DFT results

Q: What does DFT-PBEsol give for zinc-blende InP (space group F-43m) (-1.5% biaxial strain in the (001) plane)?
A: The lowest zone-center optical phonon frequency (negative if imaginary) is 302.2 cm^-1.

Q: What does DFT-PBE give for ordered Mg0.5Zn0.5O (space group P3m1) (+1.2% biaxial strain parallel to (0001))?
A: The lowest zone-center optical phonon frequency (negative if imaginary) is 136.0 cm^-1, the average electronic part of the relative permittivity is 3.801 and the polarization-averaged long-wavelength refractive index is 1.950.

Q: What does MACE-MPA-0 (machine-learned potential) give for ordered SnS0.5Se0.5 (space group Pmmn)?
A: The lowest zone-center optical phonon frequency (negative if imaginary) is -80.66 cm^-1.

Task: estimate the MACE-MPA-0 (machine-learned potential) result for the potassium vanadium selenide KVSe2 (space group C2/c) (remark: doubtful: it relaxed to a cell whose proportions differ from the given one's by over 8%).
Answer: lowest zone-center optical phonon frequency (negative if imaginary) 33.99 cm^-1